Computed values

Within r²SCAN+rVV10, Sn replacing Al (Sn_Al) (site 1 of 2) in trigonal ScAlN2 [No. 156] (1 in 8) (remark: doubtful: it includes the strain energy of another functional's geometry) is found to have a substitution energy E_sub of 4.67 eV.
Within r²SCAN+D3(BJ), the (100) surface of tetragonal Cs2SbOF5 [No. 107] (6.3 Å film) is found to have a VBM depth below vacuum of 6.25 eV.
Within PBEsol, monoclinic V3GaO8 [No. 8] is found to have a formation enthalpy of -2.29 eV per atom.
Within r2SCAN, orthorhombic Pd5Ni4 [No. 71] is found to have a lattice parameter along the a axis of 2.714 Å, a b-axis lattice constant of 8.087 Å, a unit-cell parameter c of 10.87 Å, a density of 10.67 g/cm3, an average distance from each atom to its closest neighbor of 2.570 Å and a minimum interatomic distance of 2.549 Å.